Task: estimate the RPBE on rescaled r2SCAN geometries result for the Si-C pair (Si on Mo's site and interstitial C) in Mo (space group Im-3m) (108-site supercell, 2.40 Å apart, sharing no host neighbours, C beside 5 Mo) (remark: not checked against measurements; the interaction reaches far, so further shells and periodic images may matter).
Answer: E_bind (> 0 attractive, < 0 repulsive) -0.695 eV